Task: estimate the LDA result for NaIn2Cl3 (Immm).
Answer: calculated min. direct gap 1.456 eV

Task: estimate the r2SCAN+D3(BJ)-ATM result for SnCdK$_{2}$S$_{4}$ (I$\bar{4}$2m, no. 121) (at 4.5 GPa).
Answer: mean high-frequency relative permittivity 4.956, n$_{avg}$ (long-wavelength limit, mean over directions) 2.226 and optical anisotropy Δn (n$_{e}$ − n$_{o}$) 0.272

Q: What does r2SCAN give for TiAuGa2 (P4/mmm) (on the lattice of TiAuAl2)?
A: The lowest q = 0 optical phonon frequency ν$_{opt}$ (minus sign if imaginary) is 88.24 cm⁻¹.

Q: What does PBEsol give for RbLiTe (P-6m2)?
A: The elastic stiffness c13 is 7.18 GPa, the elastic stiffness c33 is 29.89 GPa, the elastic stiffness c44 is 9.34 GPa, the ν$_{VRH}$ is 0.235, the polycrystalline longitudinal elastic wave velocity v$_{l}$ is 3.091 km/s and the transverse wave speed c$_{T}$ in a polycrystalline solid is 1.819 km/s.

Q: What does optB88-vdW give for 3R-Lu$_{2}$CCl$_{2}$ (at 4.5 GPa)?
A: The lowest q = 0 optical phonon frequency ν$_{opt}$ (minus sign if imaginary) is 111.4 cm⁻¹.

Task: estimate the HSE06 result for rhombohedral divanadium trioxide.
Answer: magnetization M 0.8 Bohr magnetons per atom

Q: What does r2SCAN+D3(BJ) give for NaInO$_{2}$ (sodium indate) (I$\bar{4}$2d, no. 122) (remark: doubtful: it relaxed to a cell whose proportions differ from the given one's by over 8%; without LO-TO splitting)?
A: The highest phonon wavenumber at q = 0 (without LO–TO splitting) is 614 cm⁻¹.

Q: What does r2SCAN+D3(BJ)-ATM give for BiSbAlS$_{4}$Br (Cm, no. 8) (-0.8% biaxial strain in the (001) plane)?
A: The E$_{strained}$ − E$_{unstrained}$ is 0.884 meV per atom and the mean biaxial stress (tension positive) is -0.751 GPa.